Simulation summary

When cubic AmPd2 (space group Fd-3m, #227) is calculated with r²SCAN, the states at the Fermi level per eV per atom of its element (Am 6d) is 0.28, the states at the Fermi level per eV per atom of its element (Am 5f) is 1.00 and the states at the Fermi level per eV per atom of its element (Pd 4d) is 0.30. When cubic Mg13Ga16 (space group I-43m, #217) is calculated with r²SCAN, the states at the Fermi level per eV per atom of its element (Ga 4s) is 0.13 and the states at the Fermi level per eV per atom of its element (Ga 4p) is 0.35. We ran r²SCAN on monoclinic V2Fe3Ni4 (space group C2/m, #12) and found that its nearest neighbours (Ni–Ni) is 2.49 Å and its nearest neighbours (V–Fe) is 2.50 Å. We ran r²SCAN+U on SrCrF5 (space group C2/c) and found that its mean Bader charge (Sr) is 1.75 e, its mean Bader charge (Cr) is 2.08 e and its mean Bader charge (F) is -0.77 e.